Calculations on Sc6BeTe2 (P-62m, #189) with r2SCAN+rVV10 yield a net magnetic moment μ of 0.0 μB/atom.
Calculations on LaNi4Zn8 (I4/mmm, #139) with r²SCAN yield a net magnetic moment μ of 0.0 μB/atom.